First-principles data

According to HSE, hafnium-site manganese (MnHf) in monoclinic HfO2 (spin-polarized, total moment 4 μB at charge state +1 and 3 μB at charge state 0) (remark: the spin is unsure; the host itself traps this carrier about as well) has an ε(+/0) − Ev of 0.54 eV and an Ec − ε(+/0) of 5.18 eV.

At the r²SCAN level, antisite zinc on the gallium sublattice (ZnGa) in InGaZnO4 in #10 (ordered cation arrangement, net magnetization 2 μB (q = +1), 1 μB (q = 0), local-minimum rather than ground-state structure for q = +1) (remark: one charge would lose its carrier to a band; depends on the cell's size; this method missed its lab check) shows an ε(+/0) − Ev of -0.11 eV and an Ec − ε(+/0) of 1.90 eV.

At the r²SCAN level, aluminum-site rhodium (RhAl) in α-Al2O3 in #167 (spin-polarized, total moment 1 μB at charge state -1 and 2 μB at charge state -2) (remark: this method missed its lab check) shows an ε(-/2-) − Ev of 5.37 eV and an Ec − ε(-/2-) of 1.78 eV.

At the HSE level, aluminum-site lanthanum (LaAl) in ScAl7N8 in #8 (atomically ordered alloy, substitution at the 2a Wyckoff site, 4 neighbouring N atoms, average site–N distance 1.91 Å) (remark: less sure for a partly filled d or f shell; a charge may not be stable; the host's gap may be too narrow) shows an ε(0/-) − Ev of 5.27 eV and an Ec − ε(0/-) of 0.10 eV.

At the G0W0@r²SCAN + r²SCAN+rVV10 relaxation energies level, indium-site tantalum (TaIn) in In3AlAs4 in #215 (atomically ordered alloy) (remark: spin-orbit coupling matters here, and is left out; less sure for a partly filled d or f shell; not converged with the cell's size; not checked against measurements) shows an ε(2+/+) − Ev of 0.56 eV.

According to r²SCAN, germanium-site titanium (TiGe) in rutile GeO2 in #136 (ground-state structure at each charge state q) (remark: one charge would lose its carrier to a band; not checked against measurements) has an ε(0/-) − Ev of 2.95 eV, a linear pressure coefficient of ε(0/-1) − E_VBM of 18 meV/GPa and a linear pressure coefficient of E_CBM − ε(0/-1) of 34 meV/GPa.

According to r²SCAN, interstitial Zr in monoclinic ZrO2 in P21/c (in its lowest form at each charge) (remark: a doubtful state; not checked against measurements) has an ε(4+/3+) − Ev of 2.19 eV, a linear pressure coefficient of ε(+4/+3) − E_VBM of -9 meV/GPa and a linear pressure coefficient of E_CBM − ε(+4/+3) of 10 meV/GPa.

According to HSE, the carbon interstitial (C_i) in rhombohedral BaTiO3 (remark: a lower state may be missing; the host's gap is unsure; this method missed its lab check) has an ε(4+/2+) − Ev of 2.93 eV, an Ec − ε(4+/2+) of 1.36 eV, an ε(2+/-) − Ev of 3.34 eV, an Ec − ε(2+/-) of 0.95 eV, an ε(-/2-) − Ev of 3.73 eV and an Ec − ε(-/2-) of 0.56 eV.

According to HSE, interstitial Rh in wurtzite GaN in P63mc (net spin 1 μB at charge +2 and 2 μB at charge +1) has an ε(2+/+) − Ev of 1.48 eV and an Ec − ε(2+/+) of 1.73 eV.

According to dielectric-dependent range-separated hybrid r²SCAN, an adatom of Cl on free-standing monolayer InSe (remark: the same atoms are lower as another defect; such values missed their lab check) has an ε(0/-) − Ev of 1.95 eV, an Ec − ε(0/-) of 1.22 eV and a defect level ε(0/-1) with respect to the vacuum level of -4.99 eV.

According to HSE06 on r²SCAN geometries, an extra Mg atom in amorphous GeO2 (mean over cells' lowest sites) (remark: not checked against measurements; a learned potential made the glass; a charge between them is left out, as it didn't stay on the guest) has an ε(2+/0) − Ev of 3.19 eV.

According to DD-RSH-CAM, N on O's site in ferroelectric LiNbO3 in R3c (remark: this method missed its lab check) has an ε(4+/-) − Ev of 3.16 eV and an Ec − ε(4+/-) of 3.13 eV.